Computed values

NbSc2Si2 (#127) by r²SCAN → phonon-limited resistivity at 300 K 43.1 μΩ cm
MoTi3 (#63) by GGA-PBEsol (remark: doubtful) → phonon-limited resistivity at 300 K 83.3 μΩ cm
D022 Ni3W by r²SCAN → phonon-limited resistivity at 300 K 21.5 μΩ cm
Hf4InGaC2 (P-6m2) by GGA-PBEsol → phonon-limited resistivity at 300 K 14.9 μΩ cm
elemental gallium-III by GGA-PBEsol → phonon-limited resistivity at 300 K 7.6 μΩ cm; vs measured: Ga (Cmce): resistivity 15.2 μΩ cm (298 K, printed as conductivity)
AgSr2 (#139), in the unit cell of Ba2Ag by r²SCAN → phonon-limited resistivity at 300 K 29.9 μΩ cm
Ni3RuSi8 (#221) by GGA-PBEsol → phonon-limited resistivity at 300 K 12.7 μΩ cm
V6CN2 (#162), in the unit cell of Ta6CN2 by GGA-PBEsol → phonon-limited resistivity at 300 K 86.7 μΩ cm
TaNbMo (Imma) by GGA-PBEsol → phonon-limited resistivity at 300 K 17.4 μΩ cm
Zr2GeN (#194) by GGA-PBEsol → phonon-limited resistivity at 300 K 19.4 μΩ cm
HfZrAg2Cu2Al2 (P-4m2), on the lattice of HfZrPd2Cu2Al2 by GGA-PBEsol → phonon-limited resistivity at 300 K 22.3 μΩ cm
ZnRh3 (#47) by GGA-PBEsol → phonon-limited resistivity at 300 K 15.0 μΩ cm
Ti3C2Sn MAX phase (P63/mmc) by r²SCAN → phonon-limited resistivity at 300 K 15.6 μΩ cm
full-Heusler SnNi2Zr by r²SCAN → phonon-limited resistivity at 300 K 56.5 μΩ cm
NbTaSi2P2 (#99) by r²SCAN → phonon-limited resistivity at 300 K 49.2 μΩ cm
Ta2ZrN3 (P63/mmc), on the lattice of Ta2NbN3 by r²SCAN → phonon-limited resistivity at 300 K 24.9 μΩ cm
tantalum monosulfide (#109) by r²SCAN → phonon-limited resistivity at 300 K 42.3 μΩ cm
LaScS2 (R-3m), on the lattice of LaYS2 by GGA-PBEsol → phonon-limited resistivity at 300 K 27.0 μΩ cm
Al2Ir (#225) by r²SCAN → phonon-limited resistivity at 300 K 9.1 μΩ cm
WTaCN (#187) by GGA-PBEsol → phonon-limited resistivity at 300 K 24.9 μΩ cm
Zn2PtSi (#194) by GGA-PBEsol → phonon-limited resistivity at 300 K 20.3 μΩ cm
Al2Ti (#194), in the unit cell of ScAl2 by r²SCAN (remark: doubtful) → phonon-limited resistivity at 300 K 49.3 μΩ cm
WRu (R3) by r²SCAN (remark: doubtful) → phonon-limited resistivity at 300 K 308.5 μΩ cm
ZrMo4VN6 (R3) by GGA-PBEsol → phonon-limited resistivity at 300 K 38.4 μΩ cm